Computed values

[HISS] Sr2Pt4Zn3In (space group #115), V_Sr^× center, supercell of 30 atoms: DOS within ~0.4 eV of EF = 0.255 states/eV per atom
[HSE12s+SOC] LaCu2InO4 (space group #164): calculated direct gap Eg,dir = 2.789 eV, mh* (harmonic average over directions) = 2.580 m₀
[PBEsol] BaTeS3 (space group #62), (001) slab, 5.5 Å thick film: valence band maximum below the vacuum level = 4.77 eV
[WC] Au2Ag6Sb (space group #71), (010) slab, 4.3 Å thick film (remark: doubtful: it includes the strain energy of another functional's geometry): surface energy γ = 1.26 J m-2
[HSE06] Ca10N4SeS3 (space group #1): energy relative to the composition-weighted average of Ca5N2Se2 and Ca5N2S2 in their C2/m forms = 1.484 meV per atom
[PBEsol] MnFeCoNi (space group P3m1), (11-20) surface, 7.3 Å film (remark: doubtful: the cells may differ in a second way, such as a distortion that only some of them made, so their differences needn't come from the stated change): magnetic moment per atom = 0.97 μ_B/atom
[HSE06] VWTaC3 (space group #156), (11-20) slab, 7.6 Å thick film: DOS within ~0.2 eV of EF = 0.305 states/eV per atom
[SCAN+rVV10] Mg8PSe7 (space group #74), middle pair (remark: doubtful: it includes the strain energy of another functional's geometry): defect pairing energy (negative when pairing is favourable) = -0.040 eV